DFT results

MnNiPd2 (space group P4/mmm) by r²SCAN => ρλ figure of merit along the worst transport axis 9.00 ×10⁻¹⁶ Ω m², transport spin polarization 38 %
RaCuTe2O7 (space group Ama2) by r²SCAN => electron effective mass for density of states calculations 4.0 m_0, effective conduction band density of states (300 K) 2e+20 cm^-3, CB1–CB2 separation within the CBM spin channel 0.01 eV, hole mass 6.9 m_0, density-of-states mass m_d* for holes 8.5 m_0, effective density of states for holes at T = 300 K 6.3e+20 cm^-3
InAsS3 (space group Cmc21) by r2SCAN+rVV10 => conduction-band effective mass along a 0.17 m_0, electron effective mass along [010] 1.1 m_0, electron effective mass along [001] 1.8 m_0
YPt2Zn2 (space group P21/m) by r²SCAN => ρλ figure of merit along the worst transport axis 26.5 ×10⁻¹⁶ Ω m²
C17H13BF2N2O (space group P-1) by r2SCAN+rVV10 shifted to the HSE06 gap => calculated absorption edge offset above E_g 0.03 eV, direct-transition absorption onset at α = 10 × 10⁴ cm⁻¹ 2.51 eV, α_dir(589 nm) 0.00 per μm, η_max of an ideal 0.5 μm thick solar cell (direct transitions only) 12.1 %
CrNiAs (space group Pnma) by r²SCAN => As 4p orbital occupancy per atom 3.9, centre of gravity of the occupied As 4p states with respect to the Fermi energy -4.96 eV
Ag5Cu3F12 (space group P-62m) by r2SCAN+U => net spin moment 0.20 μB per atom
CaInP (space group Pnma) by r2SCAN+rVV10 => splitting of the top two valence bands 0.96 eV